First-principles data

SevenNet-0 (machine-learned potential) run on trigonal Fe2Ga2Ge (P-3m1) (remark: not the ground state) finished: formation energy per atom = -0.21 eV atom⁻¹
PET-OMat-S (machine-learned potential) run on rhombohedral LaLiSTe (R-3m) finished: C44 = 20.89 GPa, Poisson's ratio (Voigt–Reuss–Hill average) = 0.306, speed of sound (longitudinal, polycrystalline) = 3.761 km s⁻¹, transverse sound velocity vt of the polycrystalline aggregate = 1.989 km s⁻¹, Debye temperature ΘD from the average sound velocity = 218.4 K
HSE run on Ti2Rh (I4/mmm), +1% biaxial strain in the (100) plane (remark: without LO-TO splitting) finished: highest phonon wavenumber at q = 0 (without LO–TO splitting) = 362 1/cm
r2SCAN+D3(BJ)-ATM run on trigonal Mg2Sc2S2Se3 (P-3m1) finished: harmonic mean of the directional hole effective masses = 0.726 m_e
HSE06+D3 run on trigonal LaPtI (P-3m1), +2.25% equibiaxial strain in (0001), other strain components zero finished: lowest zone-centre optic mode frequency (negative when imaginary) = 38.26 1/cm
LDA run on AlYPd2 (P4/mmm) finished: volume = 16.7 Å³ per atom
r²SCAN run on Sn5S3Se2 (C2/m) (remark: without LO-TO splitting) finished: highest phonon wavenumber at q = 0 (without LO–TO splitting) = 193 1/cm
CHGNet 0.3.0 (machine-learned potential) run on rhombohedral SnSi3 (R-3m), +3% equibiaxial strain in (0001), other strain components zero finished: strain energy = 15.04 meV/atom, average in-plane normal stress (+ tensile, − compressive) = 3.620 GPa
r2SCAN+D3(BJ) run on monoclinic La4Se3SCl4 (Pm) finished: orientationally averaged electronic relative permittivity εr,∞ = 6.146, long-wavelength index of refraction (isotropic average) = 2.479
HSE run on BaLaZn2Si2 (P-3m1), +2% biaxial strain in the (0001) plane, other dimensions held (remark: without LO-TO splitting) finished: highest phonon wavenumber at q = 0 (without LO–TO splitting) = 275 1/cm
r²SCAN run on orthorhombic SrPd2Al (Pmmn) finished: electron-phonon resistivity at 300 K = 11.0 micro-ohm cm
r²SCAN run on tetragonal Hf2Ru (P4/mmm) finished: volume = 18.6 Å³ per atom
GGA-PBEsol run on AlVO4 (F-43m) (remark: without LO-TO splitting) finished: highest phonon wavenumber at q = 0 (without LO–TO splitting) = 1037 1/cm
PET-OMAD-S (machine-learned potential) run on RuTi2 (I4/mmm) finished: K0 = 157 GPa
GGA-PBEsol run on hexagonal La2NiCuGe2 (P-6m2) finished: electron-phonon resistivity at 300 K = 40.5 micro-ohm cm
HSE run on monoclinic NaAlSe2 (C2/c), +1.6% equibiaxial strain in (001), other strain components zero (remark: without LO-TO splitting) finished: highest phonon wavenumber at q = 0 (without LO–TO splitting) = 426 1/cm